1. SiH4* → SiH3* + H* on Rh(211) precovered with 5.6 Cl/nm², 1.07 nm² cell: rev-vdW-DF2 (remark: not checked against measurements; an adsorbed state may be short-lived; only a state on top of the layer, and a chemisorbed one may have been missed; it may split as it lands) reaction energy with each species adsorbed separately -2.29 eV
2. reaction Ir(EtCp)(cod)* + O* → Ir(EtCp)* + cyclo[CH(O)CH2CH2CHCHCH2CH2CH]* on Ir(211), cod: 1,5-cyclooctadiene: r²SCAN+rVV10//rev-vdW-DF2 (remark: this method puts whole depositions too far uphill; an adsorbate's ring lies on the surface, and has nearly left its metal) reaction energy with each species adsorbed separately -0.64 eV